Calculated properties

We ran PET-OMAD-S (machine-learned potential) on CdSSe2Zn2 in Cm and found that its formation energy per atom is -0.7 eV/atom.